[PBEsol+D3(BJ)] hexagonal CdO (space group P6₃/m), (0001) surface, 7.4-Å-thick slab: ionization potential (IP) = 5.78 eV